Crystal; Space group; System; Method; Remark; Result
alpha-quartz silicon(IV) oxide; P3221; As at the Si position complexed with an O vacancy, net spin 0 μB at charge +1 and 1 μB at charge 0, in a metastable form at charge +1; HISS; "other motions may carry the capture; such barriers missed their lab check, and real ones can be far lower"; Eb (Marcus), electron capture, q = +1 0.26 eV
monoclinic hafnium(IV) oxide; -; B in an interstitial position, net spin 0 μB at charge -1 and 1 μB at charge -2; HSE06; "one charge is never the lowest (negative U); from an extrapolated curve; such barriers missed their lab check, and real ones can be far lower"; Eb (Marcus), electron capture, q = -1 0.12 eV
elemental silicon; -; N in an interstitial position, net spin 0 μB at charge +1 and 1 μB at charge 0; r2SCAN; "other motions may carry the capture; the carrier changes its orbital on the way; such barriers missed their lab check, and real ones can be far lower"; Eb (Marcus), electron capture, q = +1 0.39 eV
beta-trisilicon tetranitride; P63/m; C in an interstitial position, net spin 1 μB at charge +3 and 0 μB at charge +2, in a metastable form at charge +2; DD-r2SCAN; such barriers missed their lab check, and real ones can be far lower; "Eb (Marcus), electron capture, q = +3 2.45 eV; classical thermal barrier for hole capture from the 1D configuration-coordinate model, starting charge state +2 0.04 eV; non-radiative hole-capture barrier by Marcus theory, starting from charge state +2 0.04 eV"